Calculated properties

| Formula | Space group | measured | Functional | Remark | Formation energy per atom [eV per atom] |
|---|---|---|---|---|---|
| Pt3In3BC | Amm2, #38 | - | MACE-MPA-0 (machine-learned potential) | - | 0.22 |
| CsBaCrO3 | Cmce, #64 | - | PBE+U | - | -2.23 |
| WTiO4 | P2_1/c, #14 | - | DFT (PBE) | - | -2.41 |
| CuBiF4 | Cmmm, #65 | - | DFT (PBE) | - | -1.79 |
| NbWS4 | P-6m2 | - | r²SCAN+rVV10 | doubtful: it includes the strain energy of another functional's geometry | -1.07 |
| MnNiP2S6 | C2, #5 | - | r²SCAN+rVV10 | doubtful: it includes the strain energy of another functional's geometry | -0.61 |
| HfVS4 | P2_1/m, #11 | - | WC | doubtful: it includes the strain energy of another functional's geometry | -1.25 |
| Pt5CdAs | P4/mmm | - | MACE-MPA-0 (machine-learned potential) | - | -0.25 |
| Ge2ZrSiN4 | I-4, #82 | - | PET-OMAD-S (machine-learned potential) | - | -0.36 |
| HfO2 | P4_2/nmc, #137 | HfO2 (monoclinic, P21/c): formation enthalpy = -1144.7 kJ/mol (298 K) | MS2 | doubtful: it includes the strain energy of another functional's geometry | -3.48 |
| ilmenite-type CdSnO3 | - | - | SCAN | doubtful: it includes the strain energy of another functional's geometry | -1.68 |
| ordered Ge0.75Sn0.25 | P3m1, #156 | - | DFT (PBE) | - | 0.06 |